Calculated properties

compound & symmetry & case & functional & remark & result \\
\hline
InBSH4 & No. 216 & in the unit cell of InBSF4 & DFT (PBE) & - & density of states within about 0.2 eV of the Fermi level 0.264 states/eV per atom \\
CdZn5S6 & No. 160 & uniaxial strain ε = -1% along [0001] & DFT (PBEsol) & - & calculated band gap 1.6 eV \\
monoclinic AlNbO4 & No. 12 & uniaxial strain ε = +1.2% along [100] & LAK & - & volume 12 Å³ per atom \\
BaZnF4 & No. 36 & - & r²SCAN+rVV10 & - & electron effective mass 0.52 electron masses \\
SnGe9 & No. 44 & uniaxial strain ε = -0.8% along [001] & GFN1-xTB (tight binding) & - & density of states within about 0.2 eV of the Fermi level 0.030 states/eV per atom; energy relative to the unstrained cell 0.352 meV/atom; uniaxial stress, positive in tension -0.495 GPa \\
Sc4Al3Ru & No. 229 & - & DFT (PBEsol) & - & density of states within about 0.2 eV of the Fermi level 0.603 states/eV per atom; shear modulus (Hill average) 59.01 GPa; Young's modulus (Hill average) 148.0 GPa; elastic constant C11 136.2 GPa; elastic constant C12 82.38 GPa; elastic constant C44 99.02 GPa \\
PtNi2 & No. 139 & - & PET-OMat-S (machine-learned potential) & - & volume 13 Å³ per atom \\
Cs2SnI6 & Fm-3m & -1.5% uniaxial strain along [111] & DFT (PBE) & doubtful: the gap is so narrow that the bands may be inverted & electron effective mass 0.25 electron masses \\
Mg4Zn3O7 & No. 8 & - & DFT (PBEsol) & - & volume 10 Å³ per atom \\
wurtzite AlSb & - & (11-20) biaxial strain, ε∥ = +1%, ε⊥ = 0 & DFT (PBEsol) & - & lowest optical phonon at the zone centre (negative if imaginary) 46.30 cm⁻¹ \\
CuZnS2 & P-4m2 & - & PET-OMat-S (machine-learned potential) & - & volume 19 Å³ per atom \\
Ge3Si3N8 & R3 & - & PW91 & doubtful: it includes the strain energy of another functional's geometry & formation energy -0.5 eV per atom \\